Q: What does harmonic transition-state theory on r²SCAN+rVV10//rev-vdW-DF2 give for the reaction NO* → N* + O* on Sc/Si-terminated ScSi(010) (axes c < a < b) (remark: the same calculation in rev-vdW-DF2 missed its lab check on barriers)?
A: The log10 of the reverse rate constant in s⁻¹ at 300 °C, per site at unit coverages is -8.6.

Task: estimate the RPBE ΔSCF on r²SCAN+rVV10 geometries result for a C atom (bonded to 3 H and C) of intact adsorbed Si(nPr)(OMe)3 on pristine ruthenium (0001) substrate (θ = 0.63 nm⁻²) (remark: its lab check passed, but had no case like this).
Answer: C 1s core-level binding energy relative to E_F (calibrated against one experimental peak) 284.53 eV